First-principles data

NH₂- and NH-covered beta-phase Si₃N₄(0001) (6.0 and 6.0 per nm², respectively), Cl atom (in Cl3H3MoN2; bonded to Mo; one of 3 alike) of the adsorbed product of the step N-MoCl4* + N2H4 → N-MoCl3(NHNH2)* + HCl (earlier: MoCl5 binds at N-H and loses Cl as HCl), coverage = 0.67/nm2 | r2SCAN ΔSCF on r2SCAN+rVV10 geometries (remark: its lab check passed, but had no case like this; the product may have lower forms) | E_B(Cl 2p3/2) (adsorbate-free surface E_vac = 0, calibrated to one experimental line) 201.91 eV
α-cristobalite SiO2(101) with 4.9 single silanols per nm², Cl atom (in Cl3H3MoN2; bonded to Mo; one of 2 alike) of the adsorbed product of the step O-MoCl4* + N2H4 → O-MoCl3(NHNH2)* + HCl (earlier: MoCl5 binds at O-H and loses Cl as HCl), coverage 0.61 per nm² | PBEsol ΔSCF on r2SCAN+rVV10 geometries (remark: its lab check passed, but had no case like this; the product may have lower forms) | E_B(Cl 2p3/2) (adsorbate-free surface E_vac = 0, calibrated to one experimental line) 204.97 eV
bare (111)-oriented iridium surface, Cl atom (in Cl4Ta; bonded to Ta) of the adsorbed product of the step TaCl5 → TaCl4* + Cl*, coverage = 0.98/nm2 | RPBE ΔSCF on r2SCAN+rVV10 geometries (remark: its lab check passed, but had no case like this; the product may have lower forms) | E_B(Cl 2p3/2) (E_F = 0, calibrated to one experimental line) 198.52 eV
Ru(0001)-p(2×2)-O (θ = 1/4, hcp sites), Cl atom (in Cl3Hf; bonded to Hf, and to Ru of the surface; one of 2 alike) of the adsorbed product of the step HfCl4 → HfCl3* + Cl*, coverage = 0.99/nm2 | r2SCAN ΔSCF on r2SCAN+rVV10 geometries (remark: its lab check passed, but had no case like this; the product may have lower forms) | E_B(Cl 2p3/2) (E_F = 0, calibrated to one experimental line) 198.48 eV
bare monoclinic HfO2(-111), Cl atom (bonded to Hf) of intact adsorbed HfCl4, coverage 0.76 per nm² | HSE06 ΔSCF on r2SCAN+rVV10 geometries (remark: its lab check passed, but had no case like this; partly dissociated, with a bond stretched by over 18%) | E_B(Cl 2p3/2) (adsorbate-free surface E_vac = 0, calibrated to one experimental line) 203.83 eV
p(2×1)-O/Mo(110) (0.5 ML, threefold hollow), Cl atom (in Cl3Si; bonded to Si; one of 3 alike) of reacted SiCl4 (split into Cl3Si (on O) and Cl (on Mo)), coverage = 0.89/nm2 | r2SCAN ΔSCF on r2SCAN+rVV10 geometries (remark: its lab check passed, but had no case like this; other products may be lower) | E_B(Cl 2p3/2) (E_F = 0, calibrated to one experimental line) 200.30 eV
pristine CoSi₂(111) terminated by a complete Si–Co–Si triple layer, Cl atom (in Cl3Ta; bonded to Ta, and to Co and Si of the surface) of reacted TaCl5 (split into Cl3Ta (on Co and Si), Cl (on Si) and Cl (on Co and Si)), coverage = 0.91/nm2 | RPBE ΔSCF on r2SCAN+rVV10 geometries (remark: its lab check passed, but had no case like this; other products may be lower) | E_B(Cl 2p3/2) (E_F = 0, calibrated to one experimental line) 199.39 eV
bare α-Al2O3(0001), Cl atom (bonded to Al of the surface; Cl-surface Al 2.13 Å) of the adsorbed product of the step HfCl3* → HfCl2* + Cl* (earlier: HfCl4 dissociates at its bond to Cl), coverage 0.73 per nm² | PBEsol ΔSCF on r2SCAN+rVV10 geometries (remark: its lab check passed, but had no case like this; the product may have lower forms) | E_B(Cl 2p3/2) (adsorbate-free surface E_vac = 0, calibrated to one experimental line) 203.18 eV
clean a-InGaZnO₄ slab, Cl atom (bonded to 2 Zn of the surface) of reacted HCl (split into Cl (on Zn) and H (on O)), coverage = 0.86/nm2 | PBEsol ΔSCF on r2SCAN+rVV10 geometries (remark: its lab check passed, but had no case like this; one small patch, and a learned potential made the glass; other products may be lower) | E_B(Cl 2p3/2) (adsorbate-free surface E_vac = 0, calibrated to one experimental line) 204.54 eV
clean (110) surface of NiAl, Cl atom (bonded to Al and 2 Ni of the surface) of reacted GeCl4 (split into Cl3Ge (on Al and Ni) and Cl (on Al and Ni)), coverage = 1.08/nm2 | r2SCAN ΔSCF on r2SCAN+rVV10 geometries (remark: its lab check passed, but had no case like this; other products may be lower) | E_B(Cl 2p3/2) (E_F = 0, calibrated to one experimental line) 198.88 eV
bare TiN(100), Cl atom (bonded to Si, and to Ti of the surface; Cl-Si 2.12 Å, Cl-surface Ti 2.77 Å) of intact adsorbed Si(nPr)Cl3, coverage 0.86 per nm² | r2SCAN ΔSCF on r2SCAN+rVV10 geometries (remark: its lab check passed, but had no case like this; at best metastable, as a reacted form is lower; a bond of the surface opens) | E_B(Cl 2p3/2) (E_F = 0, calibrated to one experimental line) 200.55 eV
(2×1)-reconstructed Si(100) surface with each dimer atom capped by one F, Cl atom (in AlCl2; bonded to Al; Cl-Al 2.07 Å) of reacted AlCl3 (split into AlCl2F (with F from the slab, on F) and Cl (on Si)), coverage = 0.85/nm2 | HSE06 ΔSCF on r2SCAN+rVV10 geometries (remark: its lab check passed, but had no case like this; other products may be lower) | E_B(Cl 2p3/2) (adsorbate-free surface E_vac = 0, calibrated to one experimental line) 205.16 eV
bare (111)-oriented copper surface, Cl atom (in Cl3MoO; bonded to Mo, and to 2 Cu of the surface) of the adsorbed product of the step MoOCl4 → MoOCl3* + Cl*, coverage = 1.14/nm2 | RPBE ΔSCF on r2SCAN+rVV10 geometries (remark: its lab check passed, but had no case like this; may be in another magnetic state; the product may have lower forms) | E_B(Cl 2p3/2) (E_F = 0, calibrated to one experimental line) 198.48 eV
bare NiSi(010), in the setting Pnma, whose b is the shortest axis, Cl atom (bonded to Ta; Cl-Ta 2.27 Å) of intact adsorbed TaCl5, coverage 0.89 per nm² | r2SCAN ΔSCF on r2SCAN+rVV10 geometries (remark: its lab check passed, but had no case like this; the thin slab distorts; the surface is metastable, as it has a lower form; at best metastable, as a reacted form is lower) | E_B(Cl 2p3/2) (E_F = 0, calibrated to one experimental line) 198.95 eV
bare Rh(111), Cl atom (in ClIn; bonded to In) of reacted InCl3 (split into ClIn (on Rh) and 2 × Cl (on Rh)), coverage 1.01 per nm² | RPBE ΔSCF on r2SCAN+rVV10 geometries (remark: its lab check passed, but had no case like this; other products may be lower; a charge-transfer final state, so the main line may lie higher) | E_B(Cl 2p3/2) (E_F = 0, calibrated to one experimental line) 198.05 eV
bare W(110), Cl atom (in Cl3Hf; bonded to Hf, and to W of the surface; one of 2 alike) of the adsorbed product of the step HfCl4 → HfCl3* + Cl*, coverage 0.88 per nm² | PBEsol ΔSCF on r2SCAN+rVV10 geometries (remark: its lab check passed, but had no case like this; the product may have lower forms) | E_B(Cl 2p3/2) (E_F = 0, calibrated to one experimental line) 199.21 eV